- MgPdO3 (P6322, #182): r²SCAN mass per unit volume 5.324 g/cc, average nearest-neighbour interatomic distance 2.038 Å, lattice constant a 5.015 Å, c 5.117 Å, average distance from the Mg site to its 6 nearest neighbors 2.158 Å
- SrAlGaSe4 (Ama2, #40): SOGGA11 hole effective mass (harmonic mean over directions) 0.837 m₀
- SrS4 (strontium tetrasulfide) (P2/m, #10): r²SCAN (remark: doubtful) β (conventional cell) 100.2 °
- Zr2AuAg (P4mm): SevenNet-0 (machine-learned potential) stiffness matrix element C44 37.66 GPa, νH 0.382, polycrystalline P-wave velocity 3.849 km s⁻¹, speed of sound (shear waves, polycrystal) 1.682 km s⁻¹, θD^el 207.4 K
- ScNaTe2 (R3m): mBEEF conduction-band effective mass 0.82 m₀
- VSnS2Te2 (P3m1): r2SCAN+D3(BJ) mass per unit volume 5.474 g/cc, average nearest-neighbour interatomic distance 2.642 Å, lattice constant a 3.654 Å, c 12.83 Å, average distance from the V site to its 6 nearest neighbors 2.715 Å
- SnSi2Ge3 (Cm), +2% biaxial strain in the (001) plane: PBEsol frequency of the lowest Γ-point optical mode (negative values denote imaginary frequencies) 65.66 1/cm
- Dy2O2Se (P-3m1): r²SCAN net magnetization 2.00 μB/atom
- Cd4Hg2S3TeSe2 (Cm, #8), (001) plane strained biaxially by -1.2%: HISS computed energy band gap 1.02 eV
- Hf6C (P-31m, #162): r²SCAN DOS near EF (about ±0.4 eV) 0.698 states/eV per atom
- BeS (beryllium monosulfide) (P42/mnm, #136), uniaxially strained by +0.5% along [001]: r²SCAN strain energy 0.187 meV/atom, uniaxial tensile stress (negative in compression) 0.855 GPa
- ordered SnS0.25Te0.75 (R-3m, #166): PET-OMAD-S (machine-learned potential) frequency of the lowest Γ-point optical mode (negative values denote imaginary frequencies) 22.64 1/cm
- Cd2Zn2SSe3 (Amm2): LDA hole effective mass (harmonic mean over directions) 0.165 m₀, maximum phonon frequency at Γ (simulation cell) 292.0 1/cm
- HfPtS2Se2 (P-3m1): optB88-vdW computed smallest direct gap 0.996 eV
- Cs3PO2S2 (Imm2, #44): PET-OMat-S (machine-learned potential) mean atomic volume 31.4 A^3/atom
- Rb2Li2Cd2Se3S (C2): r2SCAN+D3(BJ) computed energy band gap 2.21 eV
- MoPt4 (I4/m), +1% biaxial strain in the (001) plane: PET-OMat-S (machine-learned potential) frequency of the lowest Γ-point optical mode (negative values denote imaginary frequencies) 104.5 1/cm
- SrO3 (Aea2, #41): LDA average high-frequency dielectric constant 3.114, long-wavelength index of refraction (isotropic average) 1.765
- Mo4WRu (P4/mmm, #123): MACE-MPA-0 (machine-learned potential) formation energy per atom 0.10 eV atom⁻¹
- CsRbPdCuCl6 (I-4m2, #119): MGGAC computed energy band gap 0.00 eV
- Cu2ZnSiS2Se2 (Fmm2, #42), under 4 GPa: SevenNet-l3i5 (machine-learned potential) (remark: without LO-TO splitting) maximum zone-center phonon frequency (no LO-TO splitting) 463 1/cm
- Ta4NiAl (I422, #97): PBEsol formation energy per atom -0.17 eV atom⁻¹
- W3Si2Ge4 (C2, #5): r²SCAN maximum phonon frequency at Γ (simulation cell) 360.8 1/cm, enthalpy of mixing ΔH_mix from the P6222 end members WSi2 and WGe2 28.56 meV/atom
- MgPb4Se5 (C2/m, #12): PBE0 computed smallest direct gap 1.879 eV